At the OFR2 level, monoclinic BrNaO2S (P21/m) shows a calculated smallest direct gap of 1.772 eV.
At the PET-OMAD-S (machine-learned potential) level, TiV2WSi2 (Pm) shows a shear modulus (Hill average) of 52.87 GPa, a Young's modulus (Hill average) of 144.2 GPa, a Poisson's ratio (Hill average) of 0.364, a longitudinal speed of sound in a polycrystal of 5.615 km/s, a transverse speed of sound in a polycrystal of 2.598 km/s and an elastic Debye temperature of 363.5 K.
At the SOGGA level, a neutral Ga vacancy in Sc2CuGa2 (P4/mbm) (30-atom cell, from the pure elements) (remark: doubtful: it includes the strain energy of another functional's geometry) shows a defect formation energy of 2.2 eV.
At the DFT-PBEsol level, a neutral In-site vacancy (VIn) (site 1 of 4) in monoclinic Al3As6In4Sb (Cm) (42-atom cell, from the pure elements) (remark: doubtful) shows a defect formation energy of 3.1 eV.
At the WC level, monoclinic C4Ge2Pb3Si3 (Cm) shows a density of states within about 0.4 eV of the Fermi level of 0.255 states/eV per atom.
According to WC, a (110)-oriented tetragonal BiGaGe2 surface (I-42d) (6.4 Å film) (remark: doubtful: it includes the strain energy of another functional's geometry) has a surface energy of 0.6 J/m².
According to hybrid DFT (HSE06), a (11-20)-oriented hexagonal GeLaNi surface (P63/mmc) (6.2 Å film) has a work function of 3.4 eV.
At the DFT-PBEsol level, O replacing N (ON) in cubic Fe7InN2 (Fm-3m) (1 in 8) shows a density of states within about 0.4 eV of the Fermi level of 1.107 states/eV per atom, a spin polarisation near the Fermi level of -40.05 %, a net spin moment of the cell of 57.24 μB and a largest spin moment on one atom of 2.993 μB.